Calculated properties

Within r²SCAN+rVV10//rev-vdW-DF2, N adatom overlayer on Al/Ni-terminated NiAl(110) (A = 0.94 nm²) (remark: not checked against measurements; the surface itself rearranges; at best metastable in rev-vdW-DF2; may be far too high, as forms that rebuild the surface were set aside) is found to have a mean formation energy per adsorbate (14.9 per nm², against N2(g)) of -0.03 eV.

Within r²SCAN+rVV10//rev-vdW-DF2, N/CoSi2(111) adlayer system with atomic N on the Si termination (A = 1.12 nm²) (remark: not checked against measurements; the surface itself rearranges; at best metastable in rev-vdW-DF2; may be far too high, as forms that rebuild the surface were set aside) is found to have a mean formation energy per adsorbate (11.7 per nm², against N2(g)) of -0.45 eV and a mean formation energy per adsorbate (14.3 per nm², against N2(g)) of -0.39 eV.

the I(ad) layer on Sc/Si-terminated ScSi(010) (cell edges c < a < b) (A = 1.16 nm²) was studied in rev-vdW-DF2 (remark: not checked against measurements; the program warned about an electronic state), where its mean formation energy per adsorbate (6.0 per nm², against I2(g)) equals -2.31 eV and its mean formation energy per adsorbate (6.9 per nm², against I2(g)) equals -2.20 eV.

nickel adlayer on NiSi(111) with mixed Ni/Si termination (A = 1.16 nm²) was studied in rev-vdW-DF2 (remark: not checked against measurements; the surface itself rearranges; lies above a mixture of thinner and denser layers in rev-vdW-DF2; may be far too high, as forms that rebuild the surface were set aside), where its mean formation energy per adsorbate (13.0 per nm², against Ni(s)) equals -0.06 eV.